| compound | symmetry | system | theory | remark | volume [Å³/atom] |
|---|---|---|---|---|---|
| GeTiO<sub>3</sub> | #148 | - | DFT-HSE06 | doubtful: it relaxed to a cell whose proportions differ from the given one's by over 8% | 15.7 |
| Ga7P5As2 | R3m | - | GFN1-xTB (tight binding) | - | 22.9 |
| Nb<sub>3</sub>TaSe<sub>2</sub> | #99 | - | r2SCAN+D3(BJ) | - | 18.7 |
| Sn<sub>4</sub>Ca<sub>2</sub>Se<sub>5</sub>S | #65 | - | rev-vdW-DF2 | - | 27.5 |
| IrHf<sub>2</sub> | #140 | - | DFT-PBEsol | - | 19.4 |
| wurtzite SiGe | - | 1 GPa | AM05 | - | 21.4 |
| Sc3Cu2Al | P4/mmm | - | r2SCAN+SOC | - | 17.8 |
| FePdPt2 | P4/mmm | +0.75% uniaxial strain along [110] | DFT-PBEsol | - | 14.3 |
| Zr<sub>4</sub>CO | #10 | - | DFT-HSE06 | - | 16.5 |
| InLi<sub>2</sub>NaP<sub>2</sub> | #164 | - | DFT-PBEsol | - | 17.7 |
| V<sub>4</sub>Ta<sub>5</sub>Hf<sub>3</sub> | #107 | - | HSEsol | - | 17.2 |
| MoLuO<sub>4</sub>Cl | #2 | (001) plane strained biaxially by +1% | optPBE-vdW | - | 17.4 |